Relaxed structures from a DFT study of Hf on Si's site at the 90° Shockley partial in Si (Fd-3m)

They can include metastable forms and reference structures, such as a clean host or a free molecule. Learned potentials proposed many of the starting structures, and made any amorphous part.

The defect in the dipole's cell (HfSi575), relaxed in r2SCAN:
576
Lattice="18.8433 -18.9121 -0.0004 21.0148 18.9121 -0.0003 0 0 15.3992" pbc="T T T"
Si 16.459 -12.989 0.045
Si 23.088 -12.982 0.046
Si 18.674 -12.199 0.04
Si 25.258 -12.14 0.04
Si 11.931 -9.852 0.031
Si 18.643 -9.839 0
Si 14.169 -9.05 -0.001
Si 9.705 -5.79 0.046
Si 31.824 -2.916 0.046
Si 30.725 5.79 0.046
Si 32.953 6.66 0.044
Si 26.256 9.047 0.002
Si 28.494 9.851 0.032
Si 15.17 12.17 0.027
Si 21.756 12.208 0.035
Si 17.346 12.992 0.031
Si 23.971 12.995 0.046
Si 21.01 -16.148 0.098
Si 16.559 -15.349 0.085
Si 7.475 -6.66 0.051
Si 9.695 -3.372 0.068
Si 5.069 -2.748 0.106
Si 35.363 2.75 0.085
Si 8.644 2.903 0.129
Si 30.738 3.367 0.051
Si 4.342 3.576 0.101
Si 17.256 15.342 0.072
Si 23.874 15.356 0.088
Si 19.429 16.157 0.089
Si 31.414 -0.636 0.227
Si 37.96 -0.397 0.175
Si 2.484 0.405 0.186
Si 35.704 0.395 0.199
Si 4.74 -0.391 0.257
Si 9.087 0.623 0.531
Si 11.356 0.632 1.424
Si 15.737 -0.394 1.692
Si 24.65 0.391 1.703
Si 13.147 -3.474 1.824
Si 19.896 -3.542 1.831
Si 26.602 -3.436 1.842
Si 15.447 -2.741 1.821
Si 22.132 -2.738 1.823
Si 22.389 -0.386 1.755
Si 17.998 0.395 1.757
Si 18.28 2.744 1.818
Si 24.964 2.733 1.833
Si 11.773 2.915 1.784
Si 20.518 3.548 1.832
Si 27.267 3.47 1.847
Si 13.987 3.602 1.803
Si 14.049 5.942 1.842
Si 15.289 -9.848 1.928
Si 21.966 -9.82 1.92
Si 28.519 -9.785 1.868
Si 17.522 -9.06 1.918
Si 24.165 -8.992 1.912
Si 30.725 -6.764 1.856
Si 17.556 -6.695 1.877
Si 24.212 -6.635 1.877
Si 13.084 -5.855 1.879
Si 19.789 -5.902 1.87
Si 26.423 -5.809 1.862
Si 28.781 -2.438 1.854
Hf 29.599 0.313 1.85
Si 20.628 5.907 1.869
Si 27.334 5.853 1.888
Si 16.257 6.704 1.865
Si 22.862 6.697 1.88
Si 9.685 6.81 1.862
Si 16.28 9.048 1.903
Si 22.898 9.06 1.918
Si 11.899 9.829 1.862
Si 25.131 9.84 1.931
Si 18.478 9.851 1.914
Si 17.7 -16.141 2.017
Si 19.897 -15.342 2.015
Si 13.08 -13.034 1.975
Si 19.795 -12.984 1.97
Si 15.312 -12.223 1.964
Si 21.993 -12.18 1.964
Si 10.813 -9.03 1.957
Si 10.827 -6.624 1.959
Si 32.909 -5.974 1.952
Si 6.319 -5.889 1.981
Si 32.852 -3.641 2.006
Si 6.247 -3.515 2.018
Si 34.995 -2.792 2.007
Si 8.466 -2.648 2.029
Si 31.938 2.639 2.029
Si 5.439 2.772 2.036
Si 34.182 3.498 2.004
Si 7.566 3.668 2.041
Si 7.507 6 1.969
Si 29.591 6.621 1.956
Si 29.609 9.028 1.958
Si 18.444 12.205 1.954
Si 25.108 12.213 1.966
Si 20.642 12.999 1.965
Si 20.54 15.355 2.008
Si 22.736 16.15 2.019
Si 34.62 -0.454 2.125
Si 1.415 -0.401 2.103
Si 39.022 0.41 2.095
Si 5.806 0.424 2.206
Si 32.335 0.274 2.29
Si 8.086 -0.309 2.39
Si 12.37 -0.302 3.419
Si 27.682 0.235 3.558
Si 14.662 0.408 3.592
Si 29.625 -3.705 3.681
Si 25.396 -2.772 3.731
Si 12.024 -2.645 3.741
Si 19.07 -0.401 3.69
Si 25.485 -0.427 3.711
Si 21.322 0.407 3.697
Si 14.992 2.753 3.72
Si 17.216 3.539 3.746
Si 10.772 3.765 3.735
Si 18.636 -9.846 3.847
Si 25.229 -9.811 3.839
Si 14.164 -9.055 3.849
Si 20.85 -9.051 3.839
Si 27.423 -9.031 3.793
Si 14.195 -6.672 3.809
Si 20.877 -6.697 3.8
Si 27.431 -6.709 3.773
Si 29.641 -6.015 3.768
Si 16.449 -5.904 3.797
Si 23.089 -5.895 3.792
Si 16.548 -3.54 3.753
Si 23.18 -3.548 3.755
Si 18.81 -2.753 3.753
Si 28.331 2.605 3.773
Si 21.601 2.757 3.756
Si 23.863 3.545 3.761
Si 17.321 5.896 3.785
Si 23.967 5.907 3.802
Si 10.778 6.071 3.774
Si 19.537 6.697 3.798
Si 26.222 6.67 3.817
Si 12.996 6.751 3.771
Si 12.997 9.073 3.788
Si 19.571 9.056 3.835
Si 15.197 9.84 3.83
Si 21.786 9.848 3.847
Si 21.009 -16.15 3.947
Si 16.55 -15.356 3.931
Si 16.453 -12.996 3.894
Si 23.085 -12.985 3.894
Si 18.669 -12.205 3.887
Si 25.256 -12.147 3.887
Si 11.924 -9.86 3.88
Si 7.476 -6.66 3.9
Si 9.706 -5.79 3.896
Si 9.696 -3.372 3.917
Si 35.351 2.744 3.943
Si 30.688 3.354 3.92
Si 4.341 3.573 3.949
Si 30.7 5.782 3.892
Si 32.938 6.648 3.896
Si 26.255 9.051 3.853
Si 28.494 9.852 3.882
Si 15.165 12.174 3.871
Si 21.756 12.208 3.885
Si 17.342 12.997 3.883
Si 23.972 12.995 3.896
Si 17.248 15.349 3.935
Si 23.874 15.355 3.937
Si 19.422 16.158 3.937
Si 31.767 -2.907 3.96
Si 5.07 -2.749 3.956
Si 37.928 -0.399 4.01
Si 2.483 0.403 4.035
Si 8.646 2.903 3.978
Si 4.74 -0.392 4.107
Si 35.652 0.384 4.052
Si 31.258 -0.636 4.292
Si 9.091 0.624 4.38
Si 28.969 -0.616 5.265
Si 11.359 0.633 5.274
Si 15.735 -0.394 5.544
Si 28.649 -2.912 5.623
Si 17.996 0.394 5.611
Si 11.774 2.915 5.635
Si 28.52 -9.785 5.715
Si 30.733 -6.767 5.701
Si 17.556 -6.694 5.728
Si 24.163 -6.69 5.722
Si 13.083 -5.856 5.729
Si 19.788 -5.903 5.722
Si 26.37 -5.92 5.698
Si 26.427 -3.583 5.665
Si 13.146 -3.474 5.675
Si 19.892 -3.544 5.686
Si 15.446 -2.741 5.672
Si 22.125 -2.74 5.681
Si 22.326 -0.385 5.658
Si 24.546 0.424 5.65
Si 18.28 2.743 5.669
Si 24.943 2.756 5.696
Si 20.516 3.548 5.685
Si 27.253 3.478 5.711
Si 13.988 3.602 5.653
Si 14.049 5.942 5.692
Si 20.627 5.907 5.72
Si 27.328 5.858 5.742
Si 16.257 6.705 5.714
Si 22.861 6.698 5.732
Si 9.685 6.81 5.71
Si 11.901 9.826 5.711
Si 13.087 -13.023 5.825
Si 19.786 -12.994 5.818
Si 15.315 -12.214 5.812
Si 21.983 -12.196 5.813
Si 15.292 -9.842 5.778
Si 21.947 -9.842 5.769
Si 17.524 -9.057 5.767
Si 10.812 -9.031 5.807
Si 24.142 -9.033 5.76
Si 10.826 -6.624 5.809
Si 32.916 -5.98 5.804
Si 6.321 -5.889 5.83
Si 7.508 6.001 5.817
Si 29.589 6.619 5.812
Si 16.279 9.049 5.75
Si 29.608 9.027 5.808
Si 22.898 9.06 5.768
Si 25.13 9.843 5.782
Si 18.477 9.851 5.764
Si 18.443 12.205 5.803
Si 25.109 12.214 5.815
Si 20.641 13 5.814
Si 17.692 -16.146 5.863
Si 19.89 -15.35 5.862
Si 32.862 -3.649 5.869
Si 6.249 -3.516 5.867
Si 34.99 -2.764 5.867
Si 8.468 -2.648 5.878
Si 1.404 -0.403 5.946
Si 39.003 0.404 5.932
Si 31.943 2.654 5.864
Si 5.44 2.772 5.884
Si 34.169 3.517 5.852
Si 7.567 3.668 5.89
Si 20.538 15.357 5.856
Si 22.735 16.149 5.868
Si 34.581 -0.424 6.001
Si 5.81 0.424 6.053
Si 8.089 -0.309 6.238
Si 32.283 0.31 6.159
Si 12.37 -0.301 7.271
Si 28.04 0.316 7.293
Si 14.663 0.41 7.446
Si 25.738 -0.397 7.47
Si 27.422 -9.043 7.645
Si 27.424 -6.723 7.628
Si 29.643 -6.046 7.622
Si 16.45 -5.903 7.648
Si 23.099 -5.886 7.643
Si 29.647 -3.742 7.584
Si 16.546 -3.54 7.605
Si 23.2 -3.53 7.607
Si 18.806 -2.753 7.609
Si 25.424 -2.741 7.585
Si 12.025 -2.645 7.592
Si 19.045 -0.4 7.559
Si 21.283 0.413 7.582
Si 28.394 2.652 7.615
Si 14.992 2.755 7.573
Si 21.594 2.761 7.613
Si 17.217 3.538 7.598
Si 23.856 3.557 7.626
Si 10.77 3.765 7.585
Si 17.322 5.894 7.634
Si 10.777 6.071 7.624
Si 12.995 6.75 7.621
Si 19.537 6.696 7.649
Si 12.998 9.071 7.639
Si 16.455 -12.991 7.742
Si 23.084 -12.989 7.743
Si 18.67 -12.202 7.737
Si 25.255 -12.153 7.737
Si 11.93 -9.852 7.73
Si 18.638 -9.842 7.697
Si 25.226 -9.819 7.69
Si 14.168 -9.05 7.699
Si 20.853 -9.047 7.689
Si 14.196 -6.669 7.659
Si 20.884 -6.689 7.651
Si 9.706 -5.79 7.746
Si 30.717 5.793 7.746
Si 23.962 5.916 7.659
Si 26.219 6.674 7.672
Si 32.948 6.661 7.746
Si 19.572 9.054 7.684
Si 26.254 9.054 7.705
Si 15.198 9.836 7.68
Si 21.787 9.846 7.698
Si 28.494 9.853 7.733
Si 15.17 12.169 7.722
Si 21.758 12.207 7.733
Si 17.344 12.999 7.732
Si 23.973 12.992 7.746
Si 21.008 -16.151 7.794
Si 16.552 -15.351 7.779
Si 7.476 -6.659 7.751
Si 9.696 -3.372 7.768
Si 31.778 -2.89 7.804
Si 5.072 -2.75 7.803
Si 35.353 2.754 7.788
Si 8.645 2.903 7.828
Si 30.724 3.378 7.764
Si 4.34 3.571 7.798
Si 17.249 15.352 7.782
Si 23.877 15.353 7.784
Si 19.424 16.159 7.787
Si 4.743 -0.393 7.949
Si 37.933 -0.397 7.861
Si 2.487 0.403 7.873
Si 35.665 0.394 7.903
Si 31.32 -0.612 8.184
Si 9.087 0.624 8.231
Si 29.066 -0.623 9.13
Si 11.355 0.634 9.125
Si 15.73 -0.393 9.402
Si 24.676 0.403 9.425
Si 26.436 -3.581 9.518
Si 13.147 -3.473 9.526
Si 19.901 -3.54 9.536
Si 28.653 -2.901 9.494
Si 15.447 -2.741 9.525
Si 22.138 -2.735 9.53
Si 22.409 -0.386 9.472
Si 17.987 0.397 9.477
Si 18.279 2.745 9.524
Si 24.969 2.748 9.535
Si 11.771 2.917 9.485
Si 27.269 3.482 9.548
Si 13.984 3.607 9.505
Si 20.516 3.551 9.543
Si 14.046 5.948 9.547
Si 15.296 -9.838 9.628
Si 21.949 -9.84 9.619
Si 28.519 -9.789 9.569
Si 17.528 -9.053 9.618
Si 24.144 -9.032 9.611
Si 30.737 -6.778 9.561
Si 17.56 -6.69 9.578
Si 24.167 -6.688 9.573
Si 13.085 -5.854 9.58
Si 19.794 -5.899 9.572
Si 26.373 -5.919 9.551
Si 20.627 5.909 9.574
Si 27.337 5.859 9.59
Si 16.257 6.701 9.563
Si 22.861 6.7 9.59
Si 9.684 6.806 9.562
Si 16.281 9.043 9.598
Si 22.898 9.061 9.622
Si 11.903 9.818 9.566
Si 18.478 9.85 9.612
Si 25.133 9.837 9.639
Si 18.447 12.203 9.649
Si 17.698 -16.141 9.71
Si 19.894 -15.347 9.711
Si 13.094 -13.017 9.674
Si 19.789 -12.991 9.667
Si 15.321 -12.208 9.663
Si 21.986 -12.194 9.662
Si 10.815 -9.027 9.657
Si 10.827 -6.622 9.66
Si 32.919 -5.983 9.652
Si 6.32 -5.89 9.681
Si 32.864 -3.652 9.713
Si 6.247 -3.516 9.718
Si 34.995 -2.763 9.714
Si 8.466 -2.648 9.728
Si 31.965 2.655 9.715
Si 5.437 2.771 9.735
Si 34.184 3.524 9.704
Si 7.565 3.666 9.74
Si 7.506 5.998 9.669
Si 29.596 6.626 9.661
Si 29.611 9.03 9.659
Si 25.11 12.21 9.669
Si 20.644 12.998 9.662
Si 20.546 15.354 9.701
Si 22.741 16.15 9.714
Si 1.423 -0.401 9.787
Si 39.035 0.412 9.766
Si 34.628 -0.415 9.864
Si 5.803 0.423 9.903
Si 32.345 0.314 10.039
Si 8.084 -0.309 10.089
Si 12.363 -0.302 11.122
Si 28.059 0.308 11.122
Si 25.763 -0.395 11.322
Si 14.652 0.41 11.297
Si 25.436 -2.737 11.44
Si 12.021 -2.646 11.441
Si 19.087 -0.4 11.398
Si 21.35 0.404 11.411
Si 14.989 2.754 11.421
Si 17.213 3.542 11.449
Si 10.769 3.767 11.437
Si 18.643 -9.837 11.548
Si 25.227 -9.816 11.541
Si 14.171 -9.047 11.549
Si 20.858 -9.043 11.54
Si 27.423 -9.037 11.497
Si 14.2 -6.666 11.509
Si 20.89 -6.685 11.502
Si 27.428 -6.717 11.483
Si 29.648 -6.04 11.479
Si 16.455 -5.9 11.499
Si 23.105 -5.88 11.494
Si 29.657 -3.737 11.45
Si 16.555 -3.537 11.456
Si 23.211 -3.524 11.458
Si 18.819 -2.75 11.459
Si 28.409 2.642 11.453
Si 21.612 2.756 11.461
Si 23.877 3.539 11.472
Si 17.319 5.898 11.487
Si 23.972 5.902 11.507
Si 10.775 6.074 11.478
Si 19.535 6.699 11.5
Si 26.232 6.651 11.531
Si 12.991 6.759 11.479
Si 12.992 9.084 11.503
Si 19.571 9.057 11.534
Si 15.2 9.827 11.526
Si 21.786 9.85 11.549
Si 21.007 -16.15 11.646
Si 16.565 -15.343 11.63
Si 16.463 -12.984 11.592
Si 23.084 -12.987 11.595
Si 18.677 -12.197 11.587
Si 25.255 -12.15 11.588
Si 11.932 -9.849 11.58
Si 7.475 -6.661 11.602
Si 9.704 -5.79 11.597
Si 9.694 -3.373 11.618
Si 35.372 2.762 11.635
Si 30.738 3.378 11.607
Si 4.339 3.572 11.649
Si 30.723 5.792 11.594
Si 32.953 6.664 11.595
Si 26.259 9.039 11.561
Si 28.495 9.85 11.585
Si 15.177 12.155 11.564
Si 21.756 12.209 11.585
Si 17.35 12.992 11.578
Si 23.972 12.996 11.596
Si 17.264 15.343 11.619
Si 23.875 15.357 11.636
Si 19.436 16.157 11.63
Si 31.793 -2.891 11.651
Si 5.07 -2.748 11.655
Si 37.989 -0.394 11.696
Si 2.479 0.403 11.73
Si 35.755 0.412 11.725
Si 8.643 2.904 11.679
Si 4.738 -0.391 11.804
Si 31.36 -0.61 12.042
Si 9.084 0.625 12.082
Si 29.091 -0.598 12.968
Si 11.351 0.633 12.976
Si 15.735 -0.394 13.241
Si 22.439 -0.387 13.33
Si 17.997 0.395 13.306
Si 24.718 0.388 13.298
Si 11.771 2.915 13.335
Si 28.518 -9.776 13.425
Si 17.566 -6.687 13.429
Si 24.175 -6.679 13.425
Si 30.723 -6.734 13.44
Si 13.084 -5.856 13.429
Si 19.801 -5.895 13.424
Si 26.38 -5.903 13.406
Si 26.453 -3.564 13.376
Si 13.146 -3.474 13.374
Si 19.914 -3.537 13.388
Si 28.674 -2.877 13.361
Si 15.446 -2.74 13.371
Si 22.157 -2.734 13.388
Si 18.281 2.744 13.368
Si 24.982 2.731 13.392
Si 27.295 3.418 13.413
Si 20.518 3.549 13.384
Si 13.984 3.603 13.354
Si 14.047 5.943 13.394
Si 20.628 5.908 13.419
Si 16.255 6.706 13.416
Si 22.863 6.695 13.432
Si 9.684 6.816 13.415
Si 11.895 9.851 13.43
Si 13.103 -13.009 13.523
Si 19.79 -12.99 13.519
Si 15.328 -12.202 13.512
Si 21.987 -12.191 13.514
Si 15.301 -9.833 13.478
Si 21.953 -9.836 13.471
Si 10.814 -9.031 13.507
Si 17.532 -9.049 13.469
Si 24.148 -9.024 13.462
Si 10.826 -6.624 13.509
Si 32.931 -6.004 13.491
Si 6.319 -5.889 13.531
Si 32.895 -3.686 13.536
Si 35.015 -2.776 13.547
Si 27.35 5.818 13.455
Si 7.508 6.004 13.521
Si 29.598 6.614 13.51
Si 16.28 9.049 13.453
Si 29.61 9.024 13.51
Si 22.898 9.059 13.469
Si 25.131 9.841 13.483
Si 18.478 9.85 13.463
Si 18.446 12.203 13.501
Si 25.108 12.214 13.516
Si 20.642 13.001 13.514
Si 17.698 -16.142 13.564
Si 19.895 -15.346 13.564
Si 6.246 -3.515 13.568
Si 8.465 -2.648 13.579
Si 39.023 0.409 13.638
Si 31.987 2.659 13.553
Si 5.438 2.774 13.585
Si 34.196 3.535 13.551
Si 7.565 3.671 13.592
Si 20.542 15.357 13.555
Si 22.737 16.151 13.568
Si 1.416 -0.4 13.652
Si 34.729 -0.42 13.652
Si 32.507 0.342 13.807
Si 5.803 0.425 13.755
Si 8.083 -0.309 13.94
Si 12.368 -0.302 14.969
Si 28.2 0.148 15.069
Si 14.662 0.408 15.142
Si 19.07 -0.4 15.236
Si 25.829 -0.408 15.197
Si 21.322 0.407 15.238
Si 27.434 -6.687 15.344
Si 16.451 -5.902 15.346
Si 23.112 -5.876 15.348
Si 16.549 -3.539 15.301
Si 23.232 -3.524 15.317
Si 18.81 -2.752 15.301
Si 25.464 -2.736 15.315
Si 12.023 -2.645 15.291
Si 14.992 2.753 15.269
Si 21.604 2.756 15.304
Si 17.216 3.54 15.296
Si 23.87 3.54 15.312
Si 10.77 3.765 15.285
Si 17.321 5.896 15.335
Si 10.776 6.071 15.325
Si 19.537 6.698 15.348
Si 12.994 6.751 15.322
Si 12.997 9.073 15.342
Si 25.234 -9.803 15.393
Si 20.859 -9.042 15.391
Si 27.426 -9.014 15.352
Si 14.197 -6.668 15.358
Si 20.895 -6.684 15.354
Si 29.63 -5.942 15.354
Si 29.63 -3.609 15.385
Si 28.434 2.588 15.354
Si 23.969 5.903 15.352
Si 26.226 6.663 15.365
Si 19.571 9.056 15.385
Si 15.198 9.837 15.383
Si 21.786 9.848 15.397
